formula & space group & system & theory & surface formation energy [J m⁻²] \\
\hline
WRe2Fe2CoP3 & Pnma & (120) surface & r2SCAN & 2.20 \\